DFT results

Pt₇ZnGe₂ (I4/mmm) was studied in r2SCAN, where its average QTAIM atomic volume of Pt equals 18.2 Å³, its average QTAIM atomic volume of Zn equals 10.1 Å³ and its average QTAIM atomic volume of Ge equals 10.7 Å³. AgInZrS4 (Imma) was studied in r2SCAN, where its average QTAIM atomic volume of Ag equals 22.4 Å³, its average QTAIM atomic volume of In equals 15.3 Å³, its average QTAIM atomic volume of Zr equals 12.6 Å³ and its average QTAIM atomic volume of S equals 27.2 Å³. Y₂PdCu (P2₁/m) was studied in r2SCAN, where its average QTAIM atomic volume of Y equals 17.0 Å³, its average QTAIM atomic volume of Pd equals 29.6 Å³ and its average QTAIM atomic volume of Cu equals 24.3 Å³. Tl₈HgS₄ (R3̄m) was studied in r²SCAN+rVV10, where its average QTAIM atomic volume of Tl equals 34.1 Å³, its average QTAIM atomic volume of Hg equals 29.6 Å³ and its average QTAIM atomic volume of S equals 27.2 Å³. Within r2SCAN, NaBa₄Al₂B₈O₁₈Cl₃ (P4₂nm) is found to have an average QTAIM atomic volume of Na of 9.8 Å³, an average QTAIM atomic volume of Ba of 24.9 Å³, an average QTAIM atomic volume of Al of 3.5 Å³, an average QTAIM atomic volume of B of 1.4 Å³, an average QTAIM atomic volume of O of 15.3 Å³ and an average QTAIM atomic volume of Cl of 32.4 Å³. Nb₄VB₆ (Cmmm) was studied in r2SCAN, where its average QTAIM atomic volume of Nb equals 12.8 Å³, its average QTAIM atomic volume of V equals 8.8 Å³ and its average QTAIM atomic volume of B equals 9.2 Å³. Y4GeCSb (Cmcm) was studied in r2SCAN, where its average QTAIM atomic volume of Y equals 17.0 Å³, its average QTAIM atomic volume of Ge equals 42.4 Å³, its average QTAIM atomic volume of C equals 17.7 Å³ and its average QTAIM atomic volume of Sb equals 45.1 Å³. Within r²SCAN+rVV10, C₈H₈O₂S₂ (P1̄) is found to have an average QTAIM atomic volume of C of 9.5 Å³, an average QTAIM atomic volume of H of 5.6 Å³, an average QTAIM atomic volume of O of 17.1 Å³ and an average QTAIM atomic volume of S of 22.7 Å³. CsBaPTe₄ (P2₁/m) was studied in r²SCAN+rVV10, where its average QTAIM atomic volume of Cs equals 40.5 Å³, its average QTAIM atomic volume of Ba equals 29.1 Å³, its average QTAIM atomic volume of P equals 19.6 Å³ and its average QTAIM atomic volume of Te equals 47.4 Å³. Within r2SCAN, SrMnPdAs₂ (I4̄m2) is found to have an average QTAIM atomic volume of Sr of 19.1 Å³, an average QTAIM atomic volume of Mn of 13.3 Å³, an average QTAIM atomic volume of Pd of 20.4 Å³ and an average QTAIM atomic volume of As of 25.5 Å³. Within r2SCAN, SrAg2In6 (P4/mmm) is found to have an average QTAIM atomic volume of Sr of 21.3 Å³, an average QTAIM atomic volume of Ag of 27.1 Å³ and an average QTAIM atomic volume of In of 25.9 Å³. C₁₂H₁₃CdI₂N₅ (P1̄) was studied in r²SCAN+rVV10, where its average QTAIM atomic volume of Cd equals 20.4 Å³, its average QTAIM atomic volume of C equals 10.1 Å³, its average QTAIM atomic volume of N equals 12.3 Å³, its average QTAIM atomic volume of H equals 6.7 Å³ and its average QTAIM atomic volume of I equals 53.6 Å³. Within r²SCAN+U+rVV10, ordered Rb₀.₅Li₀.₅FeBr₄ (C2/m) is found to have an average QTAIM atomic volume of Rb of 30.1 Å³, an average QTAIM atomic volume of Li of 3.9 Å³, an average QTAIM atomic volume of Fe of 12.4 Å³ and an average QTAIM atomic volume of Br of 39.2 Å³. Within r²SCAN+U+rVV10, NaW₂O₂Cl₆ (Imm2) is found to have an average QTAIM atomic volume of Na of 10.0 Å³, an average QTAIM atomic volume of W of 11.7 Å³, an average QTAIM atomic volume of O of 13.7 Å³ and an average QTAIM atomic volume of Cl of 28.6 Å³. LaTiNbO6 (C2) was studied in r2SCAN, where its average QTAIM atomic volume of La equals 18.4 Å³, its average QTAIM atomic volume of Ti equals 6.9 Å³, its average QTAIM atomic volume of Nb equals 9.0 Å³ and its average QTAIM atomic volume of O equals 14.0 Å³. Ti8C3ON3 (R-3m) was studied in r2SCAN, where its average QTAIM atomic volume of Ti equals 9.0 Å³, its average QTAIM atomic volume of C equals 12.7 Å³, its average QTAIM atomic volume of O equals 9.8 Å³ and its average QTAIM atomic volume of N equals 11.7 Å³. Within r²SCAN+rVV10, CsGeH (P2₁/m) is found to have an average QTAIM atomic volume of Cs of 39.8 Å³, an average QTAIM atomic volume of Ge of 32.0 Å³ and an average QTAIM atomic volume of H of 9.4 Å³. Ca₂CoRu₃Si₄ (P4̄m2) was studied in r2SCAN, where its average QTAIM atomic volume of Ca equals 12.8 Å³, its average QTAIM atomic volume of Co equals 15.0 Å³, its average QTAIM atomic volume of Ru equals 20.6 Å³ and its average QTAIM atomic volume of Si equals 15.5 Å³. Within r2SCAN, Tb₂Co₃Si₅ (Ibam) is found to have an average QTAIM atomic volume of Tb of 15.3 Å³, an average QTAIM atomic volume of Co of 14.0 Å³ and an average QTAIM atomic volume of Si of 14.9 Å³. La₈Rh₃Ir (Cm) was studied in r2SCAN, where its average QTAIM atomic volume of La equals 32.7 Å³, its average QTAIM atomic volume of Rh equals 29.2 Å³ and its average QTAIM atomic volume of Ir equals 31.7 Å³. Ta₄W₃Rh (Pmmm) was studied in r2SCAN, where its average QTAIM atomic volume of Ta equals 14.4 Å³, its average QTAIM atomic volume of W equals 18.7 Å³ and its average QTAIM atomic volume of Rh equals 18.8 Å³. Within r2SCAN, Zr₂RuPd (P4/mmm) is found to have an average QTAIM atomic volume of Zr of 13.8 Å³, an average QTAIM atomic volume of Ru of 22.1 Å³ and an average QTAIM atomic volume of Pd of 22.1 Å³. Within r2SCAN, LaY2AlC (P4/mmm) is found to have an average QTAIM atomic volume of La of 24.3 Å³, an average QTAIM atomic volume of Y of 18.4 Å³, an average QTAIM atomic volume of Al of 45.4 Å³ and an average QTAIM atomic volume of C of 19.3 Å³. Within r2SCAN, Ba2Sr6Ca3 (Immm) is found to have an average QTAIM atomic volume of Ba of 46.8 Å³, an average QTAIM atomic volume of Sr of 49.5 Å³ and an average QTAIM atomic volume of Ca of 77.8 Å³. SrCa₂Ag₂Al₇ (R3̄m) was studied in r2SCAN, where its average QTAIM atomic volume of Sr equals 18.8 Å³, its average QTAIM atomic volume of Ca equals 14.5 Å³, its average QTAIM atomic volume of Ag equals 25.1 Å³ and its average QTAIM atomic volume of Al equals 21.4 Å³. Within r²SCAN+rVV10, Ag₂SbSe₃ (Cmc2₁) is found to have an average QTAIM atomic volume of Ag of 23.5 Å³, an average QTAIM atomic volume of Sb of 28.8 Å³ and an average QTAIM atomic volume of Se of 31.2 Å³. Within r²SCAN+rVV10, La₃AuSiSe₇ (P6₃) is found to have an average QTAIM atomic volume of La of 21.6 Å³, an average QTAIM atomic volume of Au of 21.7 Å³, an average QTAIM atomic volume of Si of 7.9 Å³ and an average QTAIM atomic volume of Se of 30.5 Å³. Ca3Co3(AsO4)4 (P21/c) was studied in r²SCAN+U, where its average QTAIM atomic volume of Ca equals 12.4 Å³, its average QTAIM atomic volume of Co equals 10.7 Å³, its average QTAIM atomic volume of As equals 7.7 Å³ and its average QTAIM atomic volume of O equals 15.6 Å³. Cu₁₂Sb₃AsS₁₆ (Amm2) was studied in r2SCAN, where its average QTAIM atomic volume of Cu equals 13.5 Å³, its average QTAIM atomic volume of Sb equals 20.1 Å³, its average QTAIM atomic volume of As equals 16.4 Å³ and its average QTAIM atomic volume of S equals 23.2 Å³. Within r²SCAN+rVV10, C₆H₈N₂O (P2₁/c) is found to have an average QTAIM atomic volume of C of 8.6 Å³, an average QTAIM atomic volume of H of 5.9 Å³, an average QTAIM atomic volume of O of 18.1 Å³ and an average QTAIM atomic volume of N of 15.0 Å³. Within r2SCAN, LiBaRh2As2 (P-3m1) is found to have an average QTAIM atomic volume of Li of 3.1 Å³, an average QTAIM atomic volume of Ba of 27.2 Å³, an average QTAIM atomic volume of Rh of 20.9 Å³ and an average QTAIM atomic volume of As of 22.5 Å³. Cu₂IrIn (P4/mmm) was studied in r2SCAN, where its average QTAIM atomic volume of Cu equals 11.9 Å³, its average QTAIM atomic volume of Ir equals 19.2 Å³ and its average QTAIM atomic volume of In equals 14.2 Å³.